compound  space group  system  functional  average outward relaxation of the first-neighbor shell around the defect [Å]  maximum host-atom displacement [Å]
AlMg3Y3Zn2  P31m  neutral antisite aluminum on the magnesium sublattice (AlMg), periodic cell with 27 atoms  DFT-r2SCAN  -0.030  0.113
Hf12In3Mg  P4/mmm  neutral antisite indium on the hafnium sublattice (InHf) (site 2 of 5), periodic cell with 32 atoms  DFT-r2SCAN  -0.009  0.045
InRh2Si  P4/mmm  neutral antisite silicon on the indium sublattice (SiIn), periodic cell with 32 atoms  DFT-r2SCAN  -0.047  0.056
AuBaSbTe3  P2_1/m  neutral antisite antimony on the tellurium sublattice (SbTe) (next to 3 Au, 2 Ba and 1 Sb), periodic cell with 24 atoms  DFT-r2SCAN  -0.069  0.448